Computed values

With DFT (r2SCAN), we obtain for the (0001) surface of α-AlF₃ [#167] (outermost layer half a plane of F, subsurface Al) an energy of occupied surface states above the valence band maximum of 2.67 eV and a tensile surface stress τ averaged over in-plane directions of -0.3 N/m. With DFT (r2SCAN), we obtain for the (001) surface of Ba₂Zn₂B₆O₁₃ [#2] (outermost layer O, subsurface Zn) an energy of occupied surface states above the valence band maximum of 0.56 eV and a tensile surface stress τ averaged over in-plane directions of -0.1 N/m. With r²SCAN+rVV10, we obtain for the (111) surface of Ba₃SrS₄ [#123] (outermost layer half a plane of BaS, subsurface BaS and SrS) an energy of occupied surface states above the valence band maximum of 0.34 eV and a tensile surface stress τ averaged over in-plane directions of 0.5 N/m. Calculations on the (100) surface of Sm₂OS₂ [#14] (outermost layer S, subsurface Sm) with DFT (r2SCAN) (remark: 4f levels left out) yield an energy of occupied surface states above the valence band maximum of 0.39 eV and a tensile surface stress τ averaged over in-plane directions of 0.8 N/m.